DFT results

| crystal | space group | case | functional | remark | result |
|---|---|---|---|---|---|
| alpha-SnO | No. 129 | K in an interstitial position | r²SCAN+rVV10 with HSE06 band edges + a hydrogenic model with r²SCAN's band mass | an unsure finite-size correction; a lower state may be missing; this method missed its lab check | (0/+) defect level above the top of the valence band 0.26 eV; (0/+) defect level below the bottom of the conduction band 0.01 eV |
| one Mo atom on free-standing monolayer 1H-MoS2 with one S vacancy in the upper face | - | where it lands from above, in a periodic sheet of 80 atoms | r²SCAN+rVV10 | - | E_HOMO vs. vacuum level on the side with the atom -5.45 eV; LUMO energy relative to the vacuum level on the atom's side -4.77 eV |
| alpha-quartz SiO2 | P3221 | C on O's site next to interstitial H, charge -1, atom: Si with 3 O at 1.65 to 1.66 Å and 1 C at 1.73 Å, 1.7 Å from the defect | r2SCAN meta-GGA | - | ground-state Bader charge of Si 3.09 e; defect-induced change in the Bader charge on silicon -0.14 e |
| CNC(CH2)NC/CoSi(100) with mixed Co/Si termination | - | - | rev-vdW-DF2 | - | minimum adsorbate–surface C–Co distance 1.76 angstrom; largest C-N bond length inside the adsorbate 1.39 angstrom; C-C bond length of the adsorbed species 1.34 angstrom; length of the C–H bond in the adsorbed state 1.09 angstrom |